First-principles data

When Al5P2As2Sb in Imm2 is calculated with DFT (PBEsol), the theoretical band gap is 0.5 eV.